Computed values

crystal  symmetry  case  method  result
CaCu2  Imma, orthorhombic  -  r2SCAN+D3(BJ)  average DOS within approximately ±0.2 eV of the Fermi level 0.368 states/eV per atom
Pt3Pd  I4/mmm  +3% biaxial strain in the (001) plane, other dimensions held  HSE06  average DOS within approximately ±0.2 eV of the Fermi level 1.267 states/eV per atom; avg. Fermi velocity v_F 3.327 10⁵ m/s; ΔE vs. the undeformed cell 38.13 meV per atom; average in-plane normal stress (+ tensile, − compressive) 12.43 GPa